Computed values

beta-Ga$_2$O$_3$ [C2/m], pair made of a substitutional Li impurity at the Ga site and a substitutional S impurity at the O site (LiGa–SO), -1 charge state, total spin 1/2, 4-fold coordinated Ga site (mean Ga–O distance 1.84 Å) and 3-fold coordinated O site (mean O–Ga distance 1.91 Å), approximate point group Cs
functional: DD-PBE0 on HSE06 geometries
remark: this charge is never the stable one
total net spin on gallium atoms: 0.00 electrons
total net spin on lithium atoms: 0.01 electrons
total net spin on oxygen atoms: 0.24 electrons
total net spin on sulfur atoms: 0.75 electrons